crystal & case & functional & remark & quadrupole coupling C_Q of ¹⁷O [MHz] & field-gradient asymmetry η \\
\hline
amorphous form of InGaZnO$_{4}$ & O atom (bonded to 1 In, 1 Ga and 1 Zn; to 1 In, 1 Ga and 2 Zn without the defect; 1.72 Å from the defect) at interstitial H (charge +1; as a hydroxyl; nearest metals Zn at 2.2 Å, Zn at 2.4 Å, Zn at 2.7 Å, In at 2.7 Å and In at 2.9 Å) & DFT-r2SCAN & such values missed their lab check; a learned potential made the glass & 2.95 & 0.56 \\